When a free-standing (10-10) film of 6 cation layers cut from wurtzite (P63mc) GaN (2×1 cell, with 2 H2O taken up on each face per 33 Å² cell) is calculated with r²SCAN on r²SCAN+rVV10 geometries (remark: not checked against measurements), the E − E(bulk P63mc wurtzite + free H2O) at 0 K is -90.8 meV per cation.
We ran one-shot HSE06 on r²SCAN+rVV10 orbitals and geometries on free-standing wz-AlN(11-20) (bulk space group P6_3mc, thickness of 10 cation layers) (each surface carrying 3 added H2O per 27 Å²) (remark: not checked against measurements) and found that its E − E(bulk P63mc wurtzite + free H2O) at 0 K is -352.5 meV per cation.